Computed values

crystal	symmetry	system	theory	remark	result
PdPt2AsTe	P21/m	-	SCAN	-	electronic DOS in a window of about ±0.2 eV centered on the Fermi energy 0.458 states/eV per atom
HfZrNi2Si4	P4mm, #99	-	HSE06	-	electronic DOS in a window of about ±0.2 eV centered on the Fermi energy 0.410 states/eV per atom
NaZn2AlSe4	Ama2, #40	-	LDA	doubtful: it includes the strain energy of another functional's geometry	E_form -0.73 eV/atom
ZrNbFe3Co	R3m, #160	-	PBEsol	-	electronic DOS in a window of about ±0.4 eV centered on the Fermi energy 1.168 states/eV per atom; largest single-site spin moment (m_max) 1.324 Bohr magnetons
B5PAs2Sb2	I-4m2, #119	-	PET-OMAD-S+D3(BJ) (machine-learned potential)	-	E_form 0.11 eV/atom
BaPbSn2O6	Amm2, #38	under biaxial strain of +1% in the (001) plane	AM05	-	directional harmonic mean hole mass ⟨1/mh*⟩⁻¹ 1.385 m_e; energy relative to the unstrained structure 2.073 meV/atom; mean in-plane normal stress in the tension-positive convention 2.584 GPa
ScIrRuB2	I-4m2, #119	-	HSE06	-	bulk modulus 129 GPa
palmierite-type Ba3Nb2O8	-	-	PBEsol	-	calculated bandgap energy 4.55 eV
Ag6PNbS8	P-4m2, #115	-	PBEsol	doubtful	conduction-band effective mass 1.30 m_e
Ti4RuAu	P4/mmm, #123	-	MACE-MPA-0 (machine-learned potential)	without LO-TO splitting	highest optical phonon frequency at Γ 301 cm-1
Cu2Ag7	P-31m	-	rMS-RPBEl	-	calculated bandgap energy 0.00 eV
Al3S4	C2/m, #12	-	PBEsol	-	E_form -0.96 eV/atom